DFT results

At the PBEsol level, MgZn2Te3 (Imm2, #44) shows an enthalpy of formation of -0.53 eV/atom.
At the vdW-DF-cx level, Sr2LaFeO6 (Fm-3m) (remark: not the ground state; doubtful: it includes the strain energy of another functional's geometry) shows an enthalpy of formation of -2.65 eV/atom.